Within DFT-r2SCAN, CrNb4V2SiO20 (#3) is found to have a formation energy of -2.6 eV per atom.